Calculated properties

According to rev-vdW-DF2, CHCCC on Ru(0001) has a shortest bond from adsorbate C to surface Ru of 1.95 Å, a longest C-C bond length within the adsorbate of 1.37 Å and a C-H bond length within the adsorbate of 1.09 Å.